Computed values

r2SCAN-D4//ωB97X-D3(BJ) predicts that the gas-phase ion-pair formation e⁻ + SiMeCl → SiMe⁺ + Cl⁻ + e⁻ (remark: not checked against measurements) has a thermochemical threshold energy at 0 K of 8.11 eV. PBE0-D3(BJ)//ωB97X-D3(BJ) gives the gas-phase dissociative electron attachment e⁻ + As(SiMe3)Cl2 → As(SiMe3)Cl⁻ + Cl (remark: not checked against measurements) a thermochemical threshold energy at 0 K of 1.59 eV. r2SCAN-D4//ωB97X-D3(BJ) gives the gas-phase dissociative electron attachment e⁻ + SnMeF3 → SnF3 + CH3⁻ (remark: not checked against measurements) a thermochemical threshold energy at 0 K of 2.88 eV. B2GP-PLYP-D3(BJ)//ωB97X-D3(BJ) gives the gas-phase ion-pair formation e⁻ + WCp2H → WCpH⁺ + Cp⁻ + e⁻ (remark: not checked against measurements) a thermochemical threshold energy at 0 K of 10.15 eV. CCSD(T)//ωB97X-D3(BJ) predicts that the gas-phase dissociative ionization e⁻ + CH3CO → CMe⁺ + O + 2 e⁻ (parent molecule: acetyl radical) (remark: not checked against measurements) has a thermochemical threshold energy at 0 K of 16.19 eV. CCSD(T)//ωB97X-D3(BJ) predicts that the gas-phase dissociative electron attachment e⁻ + TiCpMe2 → TiMe2⁻ + Cp (remark: not checked against measurements) has a thermochemical threshold energy at 0 K of 3.80 eV. PBE0-D3(BJ)//ωB97X-D3(BJ) predicts that the gas-phase dissociative ionization e⁻ + Zr(OtBu)3 → Zr(OtBu)2⁺ + OtBu + 2 e⁻ (remark: not checked against measurements) has a thermochemical threshold energy at 0 K of 10.56 eV. ωB97M-V//ωB97X-D3(BJ) predicts that the gas-phase dissociative ionization e⁻ + NiH → Ni⁺ + H + 2 e⁻ (remark: not checked against measurements; the double hybrid and the other functionals disagree) has a thermochemical threshold energy at 0 K of 10.47 eV. r2SCAN-D4//ωB97X-D3(BJ) predicts that the gas-phase DEA reaction TaO(NH2) + e⁻ → Ta(NH2) + O⁻ (remark: not checked against measurements) has a thermochemical threshold energy at 0 K of 6.66 eV. ωB97M-V//ωB97X-D3(BJ) predicts that the gas-phase dissociative ionization e⁻ + CuCp2 → CuCp + Cp⁺ + 2 e⁻ (remark: not checked against measurements) has a thermochemical threshold energy at 0 K of 10.20 eV. B2GP-PLYP-D3(BJ)//ωB97X-D3(BJ) gives the gas-phase ion-pair formation e⁻ + AlMe(NEt2) → Al(NEt2)⁺ + CH3⁻ + e⁻ (remark: not checked against measurements) a thermochemical threshold energy at 0 K of 9.26 eV. CCSD(T)//ωB97X-D3(BJ) predicts that the reaction GeI3(g) + e⁻ → GeI2⁺(g) + I(g) + 2e⁻ (remark: not checked against measurements) has a thermochemical threshold energy at 0 K of 9.92 eV. B2GP-PLYP-D3(BJ)//ωB97X-D3(BJ) gives the gas-phase dissociative ionization e⁻ + InMe2Br → InMe2 + Br⁺ + 2 e⁻ (remark: not checked against measurements) a thermochemical threshold energy at 0 K of 15.48 eV. PBE0-D3(BJ)//ωB97X-D3(BJ) predicts that the formation of the FeH(CO)4⁺/H⁻ ion pair in electron collisions with free FeH2(CO)4 molecules (remark: not checked against measurements; the double hybrid and the other functionals disagree) has a thermochemical threshold energy at 0 K of 10.13 eV. r2SCAN-D4//ωB97X-D3(BJ) gives the gas-phase dissociative ionization e⁻ + Pt(MeCp) → Pt⁺ + MeCp + 2 e⁻ (remark: not checked against measurements) a thermochemical threshold energy at 0 K of 12.09 eV. r2SCAN-D4//ωB97X-D3(BJ) gives the gas-phase dissociative ionization e⁻ + TiF4(NHMe2) → TiF3(NHMe2) + F⁺ + 2 e⁻ (remark: not checked against measurements) a thermochemical threshold energy at 0 K of 23.43 eV. PBE0-D3(BJ)//ωB97X-D3(BJ) gives dissociative ionization of gaseous TaClBr4 into TaClBr3 + Br⁺ + 2 e⁻ by electron impact (remark: not checked against measurements) a thermochemical threshold energy at 0 K of 14.66 eV. PBE0-D3(BJ)//ωB97X-D3(BJ) gives the gas-phase dissociative ionization e⁻ + AsF2Cl → AsF2 + Cl⁺ + 2 e⁻ (remark: not checked against measurements) a thermochemical threshold energy at 0 K of 16.45 eV. r2SCAN-D4//ωB97X-D3(BJ) predicts that the gas-phase dissociative ionization e⁻ + InH(NEt2) → InH⁺ + NEt2 + 2 e⁻ (remark: not checked against measurements) has a thermochemical threshold energy at 0 K of 8.96 eV. ωB97M-V//ωB97X-D3(BJ) gives the gas-phase dissociative ionization e⁻ + Al(iBu)2 → Al(iBu) + iBu⁺ (rearranged) + 2 e⁻ (remark: not checked against measurements) a thermochemical threshold energy at 0 K of 8.03 eV. PBE0-D3(BJ)//ωB97X-D3(BJ) gives dissociative ionization of gaseous SnH2Br2 into SnHBr2 + H⁺ + 2 e⁻ by electron impact (remark: not checked against measurements) a thermochemical threshold energy at 0 K of 16.48 eV. r2SCAN-D4//ωB97X-D3(BJ) predicts that dissociative ionization of gaseous SiH2Cl2 into SiHCl2 + H⁺ + 2 e⁻ by electron impact (remark: not checked against measurements) has a thermochemical threshold energy at 0 K of 17.28 eV. PBE0-D3(BJ)//ωB97X-D3(BJ) gives the gas-phase dissociative ionization e⁻ + MeCpH → C6H7 (SMILES [CH2]C1=CC=CC1) + H⁺ + 2 e⁻ (parent molecule: 1-methylcyclopentadiene) a thermochemical threshold energy at 0 K of 16.92 eV. B2GP-PLYP-D3(BJ)//ωB97X-D3(BJ) predicts that the formation of the SiH(AsH3)⁺/H⁻ ion pair in electron collisions with free SiH2(AsH3) molecules (remark: not checked against measurements) has a thermochemical threshold energy at 0 K of 9.42 eV.